DFT results

PBEsol ΔSCF on r2SCAN+rVV10 geometries predicts that a surface Mg atom (bonded to 5 O, and to Cl of the adsorbate; 0.3 Å above the adsorbate-free surface's top heavy atom) beside reacted SiMe3Cl (split into C3H9Si (on O) and Cl (on Mg)) on bare MgO(100) (coverage 0.71 per nm²) (remark: its lab check passed, but had no case like this; other products may be lower) has a core-level Mg 2p3/2 binding-energy shift (relative to the substrate's own line) of 0.26 eV.